Simulation summary

α-cristobalite SiO2(101) with 4.9 single silanols per nm², reaction O-H* + WF6 → O-WF5* + HF (first ligand exchange), 1.63 nm² cell / r2SCAN+rVV10 (remark: this method missed its lab check on barriers) / ΔE‡ (from the adsorbed state) 0.71 eV / energy of the transition state above the separated reactants 0.35 eV / Ea,rev (from adsorbed products) 0.74 eV / ΔE‡_overall, largest rise from any state to a subsequent one, desorption step included 0.71 eV
clean Si(111)-(2×2) with adatoms, reaction SnH4(g) → SnH3* + H* (dissociative adsorption; SnH3 goes to the Si adatom and H to the Si rest atom) at an adatom and the nearest rest atom (bare Si and bare Si), 1.54 nm² cell / HSE06-D3(BJ)//r2SCAN+rVV10 (remark: r2SCAN+rVV10 missed its lab check on barriers; a barrierless path may exist; a lower path may exist) / ΔE‡ (from the adsorbed state) 0.10 eV / energy of the transition state above the separated reactants -0.33 eV / overall barrier height, largest energy difference between any state and a later, higher one 0.10 eV
Si0.5Ge0.5(100)-(2×1), with one H on each dimer atom, etch step H2O2(g) → H2O (near the surface, with no covalent bond to it) + O (on its neighbour Si and a further Si), with the surface's Si-Si parted (the first reaction of H2O2 near the Ge-Si back bond of (*Si)2(*SiH)GeH), at a site where one Si atom starts bonded to Si at 2.35, Ge at 2.38, Ge at 2.40, Ge at 2.41 Å, 1.22 nm² cell / HSE06-D3(BJ)//r2SCAN+rVV10 (remark: r2SCAN+rVV10 missed its lab check on barriers; another bond may react more easily; one random arrangement of the alloy) / barrier height measured from the adsorbed state 1.02 eV / ΔETS (relative to the separated reactants) 0.75 eV / Eb,rev 5.66 eV / maximum energy climb along the reaction path, from any state to a later one 1.02 eV
4H-SiC(000-1), with one F on each top C atom, etch step F2(g) → F (near the surface, with no covalent bond to it) + F (on its neighbour Si), with the surface's C-Si parted (the first reaction of F2 near the C-Si back bond of (*Si)3CF), 0.98 nm² cell / RPBE//r2SCAN+rVV10 (remark: r2SCAN+rVV10 missed its lab check on barriers; another bond may react more easily; on the hexagonally stacked one of this polytype's two terraces) / barrier height measured from the adsorbed state 1.61 eV / ΔETS (relative to the separated reactants) 1.68 eV / Eb,rev 1.35 eV / maximum energy climb along the reaction path, from any state to a later one 1.68 eV